* gaseous GaH3(SMe2): PBE0-D3(BJ) shortest Ga-H distance (centre to ligand) 1.561 Å, longest Ga-H distance (centre to ligand) 1.572 Å, Ga-S distance (centre to ligand) 2.481 Å, intrinsic atomic orbital charge on the central Ga 0.19 e, Bader charge on the central Ga 1.14 e
* gaseous GaH3⁺, doublet, in loosely held pieces, cation of: gallium trihydride: ωB97X-D3(BJ) shortest Ga-H distance 1.524 Å
* gaseous GaH3(NHMe2)⁺, doublet, in loosely held pieces, cation of: (dimethylamine)trihydridogallium: ωB97X-D3(BJ) shortest Ga-H distance 1.593 Å, Ga-N distance 3.814 Å
* gaseous GaH2(OMe)⁻, doublet, anion of: dihydrido(methoxo)gallium: ωB97X-D3(BJ) shortest Ga-H distance (center to ligand) 1.615 Å, longest Ga-H distance (center to ligand) 1.628 Å, Ga-O distance 1.889 Å, H-Ga-H angle 115 degrees, smallest H-Ga-O angle 106 degrees, largest H-Ga-O angle 107 degrees